First-principles data

Formula; Space group; Case; Theory; Remark; Isotropic hyperfine parameter a(⁶⁹Ga) [MHz]; b(⁶⁹Ga) (axial hf term, A∥ = a + 2b) [MHz]
β-Ga2O3; C2/m; In on Ga's site next to Zn on Ga's site, charge 0, spin 1/2, on the Ga site with 4 O at a mean 1.84 Å and the Ga site with 6 O at a mean 2.00 Å, about Cs symmetry, nucleus: Ga with 6 O at 1.92 to 2.08 Å, 2.05 Å from the atom with the most spin, mean of 2 alike; DD-PBE0 on HSE06 geometries; the isotropic part lacks core polarization; -50.4; -0.64
α-gallium nitride; -; Li_Ga–Sn_Ga center, charge 0, spin 1/2, about C1 symmetry, nucleus: Ga with 4 N at 1.92 to 1.95 Å, 1.94 Å from the atom with the most spin; PBEsol on HSE06 geometries; the isotropic part lacks core polarization; -73.6; -1.57
zinc blende gallium arsenide; -; Taᵢ, charge +1, spin 1, about C3v symmetry, nucleus: Ga with 4 As at 2.38 to 2.55 Å and 1 Ta at 2.69 Å, 2.69 Å from the atom with the most spin, mean of 3 alike; PBEsol on HSE06 geometries; the isotropic part lacks core polarization; 2.43; 3.32
3C-gallium phosphide; -; N_P–Hᵢ center, charge 0, spin 1/2, about C3v symmetry, nucleus: Ga with 4 P at 2.35 to 2.36 Å, 3.7 Å from the atom with the most spin, mean of 3 alike; DD-PBE0 on HSE06 geometries; the isotropic part lacks core polarization; 117; 4.98